DFT results

Calculations on CaY2ZrO6 (space group R3, no. 146) with DFT (r2SCAN) yield a net moment of 0.00 μB/atom.
Calculations on VTlH (space group Pmm2, no. 25) with DFT (r2SCAN) yield a net moment of 0.00 μB/atom.